Computed values

When Ga on Al's site next to a vacancy of Al in θ-Al2O3 (C2/m) is calculated with PBE0 (remark: Ga_Al–v_Al(-3) may not be converged; v_Al(-3) may not be converged), the association energy ((Ga_Al-V_Al)^{-3} formed from Ga_Al^{0} + V_Al^{-3}, energy cost of separating the pair) is 0.13 eV. When the point defect F_O in trigonal InGeO3 (P-31m) (defect formation energy minimized over growth conditions) is calculated with r2SCAN with HSE06 band edges (remark: further charges may be stable), the formation energy with the Fermi level at midgap is 0.01 eV. We ran DD-RSH-CAM on interstitial H in AcBi3S6 (P21/m) and found that its transition level (−1/+1) above E_v is 1.73 eV and its transition level (−1/+1) below E_c is 0.37 eV. We ran HSE06 on a (10-11)-oriented trigonal Sr3Te2S surface (P-3m1) (top layer a half-occupied layer of Sr, then Te, Sr and S, from the bulk band edges) and found that its conduction band minimum below the vacuum level is 2.0 eV. When the point defect Mg_Ga in monoclinic AuGaS2 (Cc) is calculated with r2SCAN with HSE06 band edges, the acceptor level (−1/0) above E_v is 0.07 eV and the acceptor level (−1/0) below E_c is 2.07 eV. When the V_Si-V_O complex in tetragonal HfSiO4 (I4_1/amd) is calculated with PBE0 (remark: the host may rearrange around v_O–v_Si(-4); v_O–v_Si(-4) may not be converged; v_O–v_Si can rearrange into a lower defect; v_Si(-4) may not be converged; v_Si can rearrange into a lower defect), the association energy ((V_O-V_Si)^{-4} formed from V_O^{0} + V_Si^{-4}, energy cost of separating the pair) is -0.44 eV. We ran r2SCAN with HSE06 band edges on the point defect P_i in tetragonal MgGeP2 (I-42d) and found that its 300 K emission peak width (FWHM) for capture of a VBM hole by the -1 charge state is 0.28 eV. When a (112)-oriented tetragonal La2RuPd3Ge4 surface (P-4m2) (top layer PdGe, then La2RuPdGe2) is calculated with r2SCAN, the out-of-plane displacement of outer palladium atoms (positive away from the slab centre) is -0.25 Å and the out-of-plane displacement of outer germanium atoms (positive away from the slab centre) is -0.15 Å.